DFT results

We ran r2SCAN+U on MnY2SbO7 [Imma, No. 74] (remark: elastically unstable) and found that its elastic constant (C11) is 344 GPa, its elastic constant (C12) is 116 GPa, its elastic constant (C13) is 108 GPa, its elastic constant (C22) is 319 GPa, its elastic constant (C23) is 113 GPa and its elastic constant (C33) is 317 GPa.
We ran r2SCAN meta-GGA on Mo3Cu2Se4 [P-1, No. 2] and found that its permittivity at 633 nm (ε1) is 19 and its permittivity at 633 nm (ε2) is 6.7.